DFT results

PBEsol on r2SCAN geometries gives Y substituting for Nb in amorphous Ni₆₀Nb₄₀ (mean over sites) (remark: the same calculation in r2SCAN missed its lab check; a learned potential made the glass; only 1 site gave a value; sites were chosen for an easy hop of the host's atom) an activation energy of the vacancy hop relative to that of Nb itself (difference in barriers minus vacancy binding) of -0.88 eV.